First-principles data

Q: What does HSE06@PBE give for a (10-10) film of ZnS (about 13 Å thick, with O for the outermost S)?
A: The VBM depth below vacuum is 6.43 eV.